First-principles data

Formula & System & Method & Remark & Defect level (+1/0) above E$_{V}$ of silicon [eV] \\
\hline
N on Si's site near the interface of SiO2 on Si(001) (model 3) & 3.9 Å on the silicon side of interface no. 1 & HSE06 & one site in one model; one charge is only metastable; this method missed its lab check & -0.03 \\